First-principles data

ordered CaAl0.5Ga1.5B2O7 [R3, rhombohedral]; DFT (PBEsol); mean atomic volume: 13.6 A^3/atom